First-principles data

rev-vdW-DF2 run on conversion of adsorbed CH2CCH(CH2)O and adsorbed oxygen into adsorbed CH2CH(O)CCH and adsorbed OH on Ir(100) (remark: this method missed its lab check) finished: activation barrier from the separately adsorbed reactants = 0.82 eV
optB88-vdW//rev-vdW-DF2 run on the reaction Rh(acac)(cod)* + O* → Rh(acac)* + cyclo[CH(O)CH2CH2CHCHCH2CH2CH]* on Rh(211), acac: acetylacetonate, cod: 1,5-cyclooctadiene (remark: the same calculation in rev-vdW-DF2 missed its lab check; the barrier may be far too high, as the path may not begin at the reactant's lowest pose; only an estimate, as no saddle converged) finished: activation barrier from the separately adsorbed reactants = 1.85 eV